Calculated properties

Compound, Case, Functional, Remark, Mean energy of the second-lowest majority-spin Ti d level in the conduction band (above the valence band edge) [eV], Bottom of the second-lowest majority-spin Ti d level in the conduction band (above the valence band edge) [eV], Top of the second-lowest majority-spin Ti d level in the conduction band (above the valence band edge) [eV], Filling of the second-lowest majority-spin Ti d level in the conduction band [%], Share on Ti of the second-lowest majority-spin Ti d level in the conduction band [%]
"β-Ga₂O₃:Ti (C2/m, [Ti] = 9.5×10²⁰ cm⁻³, on 2.5% of Ga sites)", "neutral dopant in a periodic supercell, site coordinated by 6 O, undoped r2SCAN lattice parameters, without SOC", LAK on r2SCAN geometries, "not checked against measurements; dopant states pin the Fermi level, so the carrier count is an estimate", 4.70, 4.57, 4.81, 0.0, 80
InGaZnO₄ in the R3m structure with 25% Ti occupancy of the In positions (dopant density 3.1×10²¹ cm⁻³), "host crystal with unmixed Ga and Zn layers at its undoped r2SCAN lattice constants, regularly spaced neutral dopants, without spin-orbit effects", r2SCAN, "not checked against measurements; dopant states pin the Fermi level, so the carrier count is an estimate", 3.46, 3.27, 3.57, 0.0, 78